{"formula": "wurtzite ZnO", "case": "Pd_Zn center, charge -1, spin 1/2, about Cs symmetry, nucleus: Pd with 3 O at 2.10 to 2.31 Å, part of the defect and with the most spin", "xc": "r2SCAN on HSE06 geometries", "remark": "transition-metal guests' couplings missed their lab check; the orbital term is left out, and may be large", "isotropic ¹⁰⁵Pd hyperfine coupling a [MHz]": -10.7, "b(¹⁰⁵Pd) [A∥ = a + 2b] [MHz]": 33.7}